{"formula": "Tl2CrUCl8", "sg": "P-1", "xc": "r2SCAN+U+rVV10", "density-of-states mass of conduction electrons [m0]": 11, "effective density of states for electrons at T = 300 K [per cm³]": 9e+20, "separation between the lowest conduction band and the next one of the same spin [eV]": 0.41, "exchange splitting between the conduction band minima of the two spin channels [eV]": 0.95, "hole effective mass m_p* [m0]": 22, "effective hole mass for density of states calculations [m0]": 10}
{"formula": "BiSc(BO3)2", "sg": "R-3", "xc": "r2SCAN", "density-of-states mass of conduction electrons [m0]": 2.6, "effective density of states for electrons at T = 300 K [per cm³]": 1.1e+20, "ΔE to next CB [eV]": 0.38, "hole effective mass m_p* [m0]": 2.1, "effective hole mass for density of states calculations [m0]": 7.0, "effective density of states at the valence band edge at 300 K [per cm³]": 4.6e+20}
{"formula": "CdMn2SnCl8", "sg": "P2/m", "xc": "r2SCAN+U+rVV10", "density-of-states mass of conduction electrons [m0]": 2.3, "effective density of states for electrons at T = 300 K [per cm³]": 9e+19, "separation between the lowest conduction band and the next one of the same spin [eV]": 0.19, "hole effective mass m_p* [m0]": 1.3, "effective hole mass for density of states calculations [m0]": 2.4, "effective density of states at the valence band edge at 300 K [per cm³]": 9.3e+19}
{"formula": "CsRb2AsF6", "sg": "P21/c", "xc": "r2SCAN", "density-of-states mass of conduction electrons [m0]": 6.8, "effective density of states for electrons at T = 300 K [per cm³]": 4.4e+20, "ΔE to next CB [eV]": 0.00, "hole effective mass m_p* [m0]": 4.9, "effective hole mass for density of states calculations [m0]": 8.1, "effective density of states at the valence band edge at 300 K [per cm³]": 5.8e+20}
{"formula": "Cs5Tc2N6", "sg": "C2/c", "xc": "r2SCAN+rVV10", "density-of-states mass of conduction electrons [m0]": 10, "effective density of states for electrons at T = 300 K [per cm³]": 8.4e+20, "separation between the lowest conduction band and the next one of the same spin [eV]": 0.00, "hole effective mass m_p* [m0]": 42, "effective hole mass for density of states calculations [m0]": 10, "effective density of states at the valence band edge at 300 K [per cm³]": 8.4e+20}
{"formula": "MgMn5O8", "sg": "I-4m2", "xc": "r2SCAN+U", "density-of-states mass of conduction electrons [m0]": 2.0, "effective density of states for electrons at T = 300 K [per cm³]": 6.9e+19, "separation between the lowest conduction band and the next one of the same spin [eV]": 0.05, "exchange splitting between the conduction band minima of the two spin channels [eV]": 0.02, "hole effective mass m_p* [m0]": 3.7, "effective hole mass for density of states calculations [m0]": 5.3}
{"formula": "LiSrLaF6", "sg": "P3", "xc": "r2SCAN", "density-of-states mass of conduction electrons [m0]": 42, "effective density of states for electrons at T = 300 K [per cm³]": 6.9e+21, "ΔE to next CB [eV]": 0.04, "hole effective mass m_p* [m0]": 4.7, "effective hole mass for density of states calculations [m0]": 5.1, "effective density of states at the valence band edge at 300 K [per cm³]": 2.9e+20}
{"formula": "ZnHfN2", "sg": "R-3m", "xc": "r2SCAN", "density-of-states mass of conduction electrons [m0]": 3.1, "effective density of states for electrons at T = 300 K [per cm³]": 1.4e+20, "ΔE to next CB [eV]": 1.99, "hole effective mass m_p* [m0]": 0.62, "effective hole mass for density of states calculations [m0]": 1.0, "effective density of states at the valence band edge at 300 K [per cm³]": 2.5e+19}